DFT results

compound	space group	functional	result
LuMgAl3Te3S4	P-3m1	HSE06+D3	computed smallest valence-to-conduction band separation at the same k-point 2.92 eV; computed fundamental gap including spin–orbit effects 2.60 eV; ρ_calc 4.36 g cm⁻³; energy relative to competing phases 44 meV atom⁻¹
AlSiAsO6	P42nm	HSE	computed smallest valence-to-conduction band separation at the same k-point 4.74 eV; computed fundamental gap including spin–orbit effects 4.74 eV